Simulation summary

[r2SCAN+D4] dicesium cerium hexachloride(111) in #225, 6.1 Å thick: VBM depth below vacuum = 7.33 eV
[SOGGA] CaPtPdAl2 in P4/nmm, neutral Pt-on-Al antisite (4-fold site), 30-atom cell, from the pure elements (remark: doubtful: it includes the strain energy of another functional's geometry): E_form = 1.00 eV